Computed values

Calculations on MnSrAsF in P4/nmm with r²SCAN yield an effective mass of electrons of 2.63 mₑ.

With r²SCAN, we obtain for ordered Sn$_{0.5}$Si$_{0.5}$N in Cmce an effective mass of electrons of 0.42 mₑ.

Calculations on tetrarooseveltite (bismuth arsenate) with r²SCAN yield an effective mass of electrons of 0.59 mₑ.

Calculations on lead metavanadate (PbV$_{2}$O$_{6}$) in P$\bar{3}$1m with r²SCAN yield an effective mass of electrons of 2.04 mₑ.

Calculations on spinel mercury chromite with r2SCAN+U yield an effective mass of electrons of 0.32 mₑ.

With r²SCAN, we obtain for AlInTeO$_{6}$ in P312 an effective mass of electrons of 0.26 mₑ.

Calculations on NbHfHS$_{4}$ in P3m1 with r2SCAN+D4 yield an effective mass of electrons of 0.53 mₑ.

With r2SCAN+rVV10, we obtain for SiPCl in P3m1 an effective mass of electrons of 0.33 mₑ.

Calculations on Tl2PdI4 in P4/mmm with r2SCAN+rVV10 yield an effective mass of electrons of 0.53 mₑ.

With r²SCAN, we obtain for aluminum arsenate (AlAsO$_{4}$) in I4$_{1}$md an effective mass of electrons of 0.36 mₑ.

Calculations on Ba2FeIO6 in Fm-3m with r²SCAN yield an effective mass of electrons of 3.41 mₑ.

With r²SCAN, we obtain for rubidium hydride (RbH) in P6$_{3}$/mmc an effective mass of electrons of 0.48 mₑ.